Calculated properties

indium monosulfide in C2/m, carriers: holes, level: amset-hse06, length: 16, thickness: 5, oxide: 1, gates: 2, supply: 0.7, off: -8 | DFT-HSE06 | subthreshold swing of the p-type transistor: 75 mV per decade | drain-induced barrier lowering of the p-type transistor: 84 mV/V | mobility of holes along the channel: 95.2 cm²/(V s) | rate at which polar phonons scatter the channel's holes: 47.8 per ps